Ga6Ag5Mg (C2/m, No. 12)
functional: r2SCAN
average Bader charge of Mg: 1.57 e
average Bader charge of Ag: -0.27 e
average Bader charge of Ga: -0.03 e

Zn8Cu4Mg (I4/mmm, No. 139)
functional: r2SCAN
average Bader charge of Mg: 1.61 e
average Bader charge of Cu: -0.32 e
average Bader charge of Zn: -0.04 e

Ca3Cu2Ge2P4 (P-3m1)
functional: r²SCAN+rVV10
average Bader charge of Ca: 1.41 e
average Bader charge of Cu: -0.11 e
average Bader charge of Ge: 0.48 e
average Bader charge of P: -1.25 e

Ba2Sr2Mg3 (R-3m)
functional: r2SCAN
average Bader charge of Ba: 0.89 e
average Bader charge of Sr: 1.02 e
average Bader charge of Mg: -1.27 e

InZnAg2Sc4 (R-3m, No. 166)
functional: r2SCAN
average Bader charge of Sc: 1.49 e
average Bader charge of Ag: -1.52 e
average Bader charge of Zn: -1.52 e
average Bader charge of In: -1.41 e

K2VF5 (Immm)
functional: r²SCAN+U
average Bader charge of K: 0.90 e
average Bader charge of V: 2.12 e
average Bader charge of F: -0.79 e

Ga2Au4ScY (R-3m, No. 166)
functional: r2SCAN
average Bader charge of Y: 1.80 e
average Bader charge of Sc: 1.67 e
average Bader charge of Au: -1.03 e
average Bader charge of Ga: 0.33 e

K2S5 (potassium pentasulfide) (P212121, No. 19)
functional: r²SCAN+rVV10
average Bader charge of K: 0.83 e
average Bader charge of S: -0.33 e

ZnNa2S2 (Ibam, No. 72)
functional: r2SCAN
average Bader charge of Na: 0.86 e
average Bader charge of Zn: 0.87 e
average Bader charge of S: -1.29 e

La3CuZn (Cmcm)
functional: r2SCAN
average Bader charge of La: 0.85 e
average Bader charge of Cu: -1.29 e
average Bader charge of Zn: -1.25 e

InMgSr (P4/nmm, No. 129)
functional: r2SCAN
average Bader charge of Sr: 1.30 e
average Bader charge of Mg: 1.24 e
average Bader charge of In: -2.55 e

Mg2In3Ga2 (P-1)
functional: r2SCAN
average Bader charge of Mg: 1.50 e
average Bader charge of In: -0.38 e
average Bader charge of Ga: -0.93 e

Cu3Nd3Sb4 (I-43d, No. 220)
functional: r2SCAN
average Bader charge of Nd: 1.56 e
average Bader charge of Cu: -0.40 e
average Bader charge of Sb: -0.87 e

KLiS (P63/mmc)
functional: r2SCAN
average Bader charge of K: 0.78 e
average Bader charge of Li: 0.87 e
average Bader charge of S: -1.65 e

K9O2Br3F (P-3m1, No. 164)
functional: r²SCAN+rVV10
average Bader charge of K: 0.77 e
average Bader charge of O: -1.53 e
average Bader charge of Br: -0.99 e
average Bader charge of F: -0.91 e

HfTi2SnC (P4/mmm)
functional: r2SCAN
average Bader charge of Hf: 1.39 e
average Bader charge of Ti: 1.24 e
average Bader charge of Sn: -1.57 e
average Bader charge of C: -2.30 e

α1-chromium(II) diphosphate
functional: r²SCAN+U
average Bader charge of Cr: 1.56 e
average Bader charge of P: 3.89 e
average Bader charge of O: -1.56 e

CuErSb2 (P4/nmm, No. 129)
functional: r2SCAN
average Bader charge of Er: 1.61 e
average Bader charge of Cu: -0.11 e
average Bader charge of Sb: -0.75 e

ZnCu6O8 (Fm-3m, No. 225)
functional: r2SCAN
average Bader charge of Cu: 1.15 e
average Bader charge of Zn: 1.41 e
average Bader charge of O: -1.04 e

Co12U6Ge4C (Im-3m, No. 229)
functional: r2SCAN
average Bader charge of U: 1.29 e
average Bader charge of Co: -0.28 e
average Bader charge of Ge: -0.66 e
average Bader charge of C: -1.71 e

AlBiO3 (C2/c, No. 15)
functional: r2SCAN
average Bader charge of Bi: 1.97 e
average Bader charge of Al: 2.59 e
average Bader charge of O: -1.52 e

C4H16N2O8S2Zn (C2/m, No. 12)
functional: r²SCAN+rVV10
average Bader charge of N: -1.12 e
average Bader charge of H: 0.18 e
average Bader charge of Zn: 1.42 e
average Bader charge of C: 0.28 e
average Bader charge of O: -1.41 e
average Bader charge of S: 4.05 e

Ni4SrO8 (R-3m, No. 166)
functional: r²SCAN+U
average Bader charge of Sr: 1.70 e
average Bader charge of Ni: 1.48 e
average Bader charge of O: -0.95 e

GaCo4La (P6/mmm, No. 191)
functional: r2SCAN
average Bader charge of La: 1.39 e
average Bader charge of Co: -0.29 e
average Bader charge of Ga: -0.23 e

Gd3SbO3 (C2/m, No. 12)
functional: r2SCAN
average Bader charge of Gd: 1.97 e
average Bader charge of Sb: -1.67 e
average Bader charge of O: -1.41 e

Ru3VNb2 (Pmma, No. 51)
functional: r2SCAN
average Bader charge of Nb: 1.09 e
average Bader charge of V: 1.14 e
average Bader charge of Ru: -1.10 e

ZnMg5Ca6 (Cmmm, No. 65)
functional: r2SCAN
average Bader charge of Ca: 1.21 e
average Bader charge of Mg: -1.11 e
average Bader charge of Zn: -1.73 e

Ag2Zn (P-62m)
functional: r2SCAN
average Bader charge of Ag: -0.13 e
average Bader charge of Zn: 0.27 e

LaY4S6 (Cmcm)
functional: r2SCAN
average Bader charge of La: 1.87 e
average Bader charge of Y: 1.82 e
average Bader charge of S: -1.53 e

BaAl2TiO6 (C2/c)
functional: r2SCAN
average Bader charge of Ba: 1.62 e
average Bader charge of Al: 2.58 e
average Bader charge of Ti: 2.23 e
average Bader charge of O: -1.50 e

Pt2Ni2GeSi (P4mm, No. 99)
functional: r2SCAN
average Bader charge of Ni: -0.11 e
average Bader charge of Pt: -0.60 e
average Bader charge of Ge: 0.42 e
average Bader charge of Si: 1.00 e

Sn3CdCu2S8 (R-3m, No. 166)
functional: r2SCAN
average Bader charge of Cu: 0.55 e
average Bader charge of Cd: 1.03 e
average Bader charge of Sn: 1.67 e
average Bader charge of S: -0.89 e